Calculated properties

[AM05] MgZnO2 (C2/m), (100) surface, 6.4 Å film (remark: doubtful: it includes the strain energy of another functional's geometry): surface energy = 1.05 J/m²
[r²SCAN+D3(BJ)-ATM] cubic Ag1 Al1 Cl6 Cs2 (No. 225), Sn replacing Al (Sn_Al), 1 in every 4 substituted (remark: doubtful: it includes the strain energy of another functional's geometry): substitution energy E_sub = 2.70 eV
[PBE+D3(BJ)] MgZnCd3O5 (Cm): hole effective mass (harmonic mean over directions) = 0.255 m0
[DFT (PBEsol)] CsCl-type RuAl, neutral Ru antisite on the Al site (Ru_Al), supercell size: 32 atoms, chemical potential limit: Ru-rich: defect formation energy = 1.21 eV
[DFT (PBE)] hexagonal Ag2 As1 Pb1 Sr2 (No. 187), (11-20) slab, 7.1 Å thick film: electron work function = 3.69 eV
[r2SCAN meta-GGA] trigonal In1 O3 Sc1 (No. 156), (11-20) slab, 8.4 Å thick film: mean nearest-neighbour distance = 2.046 angstrom, distance between the top and bottom atomic planes of the slab = 8.376 angstrom, shortest interatomic distance = 1.886 angstrom
[r2SCAN meta-GGA] AlB2-type TiB2 (P6/mmm): electronic density of states near the Fermi level (within about 0.4 eV) = 0.124 states/eV per atom
[rev-vdW-DF2] orthorhombic Cu1 Sn4 (No. 68), (110) slab, 11.1 Å thick film (remark: doubtful): electronic density of states near the Fermi level (within about 0.2 eV) = 0.462 states/eV per atom
[DFT-LDA] rhombohedral Cd2 O6 Sn1 Ti1 (No. 146): cell volume per atom = 12.1 Å³/atom
[r2SCAN meta-GGA] beta-Si3N4 (P63/m): length of lattice vector a = 7.604 angstrom, c lattice constant = 2.905 angstrom; vs observed: a = 7.608, c = 2.911 Å (hexagonal, 298 K, hexagonal form with the shorter c axis)
[DFT (PBEsol)] tetragonal Ca1 O6 Pb1 Sr1 Ti1 (No. 82) (remark: doubtful: the cell and its end members may not have kept one structure): mixing enthalpy with respect to I4/m Sr2PbTiO6 and I4/m Ca2PbTiO6 = -0.852 meV atom⁻¹
[HSE06@PBE] 4H-CdI2 (P63mc), sheet, 1 layer: ionization potential (IP) = 6.88 eV
[DFT-LDA] hexagonal Mo1 N2 Ti1 (No. 187), (11-20) slab, 7.1 Å thick film: electron work function = 4.32 eV
[DFT (PBEsol)] OsO2 (P42/mnm), (001) surface, 11.2 Å film: electronic density of states near the Fermi level (within about 0.2 eV) = 0.401 states/eV per atom
[PET-OMAD-S (machine-learned potential)] Cu2AsBr (P3m1), (11-20) surface, 7.1 Å film: surface energy = -0.03 J/m²
[r2SCAN meta-GGA] W3Cr2MoN6 (R3): electronic density of states near the Fermi level (within about 0.4 eV) = 0.596 states/eV per atom
[AM05] monoclinic ordered W0.5Mo0.5Si2 (No. 12), (100) slab, 7.8 Å thick film: electronic density of states near the Fermi level (within about 0.2 eV) = 0.555 states/eV per atom
[PW91] VCoAg (Imm2), (100) surface, 5.9 Å film (remark: doubtful): electronic density of states near the Fermi level (within about 0.2 eV) = 1.511 states/eV per atom
[WC] R-phase BiFeO3, neutral O vacancy defect (Vac_O), simulation box of 30 atoms: theoretical maximum gap around the Fermi energy = 0.409 eV, theoretical ε(lowest unoccupied) − ε(highest occupied) = 0.086 eV
[DFT (PBE)] trigonal In3 Ni2 (No. 164), (10-10) slab, 11.5 Å thick film: surface energy = 1.15 J/m²
[PET-OMat-S (machine-learned potential)] Ta4CN (P-3m1), Zr substituting for Ta (next to 3 C), 1 in 16: substitution energy E_sub = 0.08 eV
[DFT (PBE)] orthorhombic Pb3 Se2 Te1 (No. 71), (100) slab, 8.9 Å thick film: electron affinity = 3.78 eV
[DFT (PBEsol)] corundum-type Ga2O3, (0001) slab, 6.7 Å thick film: surface energy = 1.02 J/m²
[PET-OMAD-S+D3(BJ) (machine-learned potential)] wurtzite GaN: formation energy = -0.68 eV/atom; vs observed: formation enthalpy = -37.7 kcal/mol (N2 equilibrium pressure)